Simulation summary

trigonal Pt2ZrO6 (No. 162) | DFT (PBEsol) | bulk modulus: 220 GPa
SnBr2I2 (C2/c) | HSE06+D3(BJ) | bulk modulus: 9 GPa
monoclinic GaIn2Y6P3 (No. 12) | PET-OMat-S (machine-learned potential) | bulk modulus: 59 GPa
monoclinic ZnGe2O5 (No. 15) | DFT (PBEsol) | bulk modulus: 164 GPa
Ti3AsN2 (P63/mmc) | DFT (PBEsol) | bulk modulus: 218 GPa
cubic Cu3Nb (No. 221) | SevenNet-0 (machine-learned potential) | bulk modulus: 149 GPa
triclinic InScCu2S3Te (No. 1) | PET-OMat-S (machine-learned potential) | bulk modulus: 51 GPa
cubic Ru2ZrSi (No. 225) | r2SCAN meta-GGA | bulk modulus: 237 GPa
trigonal ZnHgSe2 (No. 156) | PET-OMAD-S (machine-learned potential) | bulk modulus: 55 GPa
monoclinic AlScCu2Cl8 (No. 5) | PBEsol+D3(BJ)-ATM | bulk modulus: 16 GPa
monoclinic SnCdLi2Se2Te2 (No. 5) | DFT (PBEsol) | bulk modulus: 31 GPa
K6B2Sb2AsP (P1) | SevenNet-l3i5 (machine-learned potential) | bulk modulus: 13 GPa
TlScCl2F4 (C2/m) | PET-MAD-S 1.6 (machine-learned potential) | bulk modulus: 26 GPa
W2CuNi (P4/mmm) | DFT (PBEsol) | bulk modulus: 264 GPa
Li2Nb2Se3Te (P3m1) | DFT (PBEsol) | bulk modulus: 68 GPa
hexagonal Fr3TeS (No. 174) | PET-MAD-S 1.6 (machine-learned potential) | bulk modulus: 14 GPa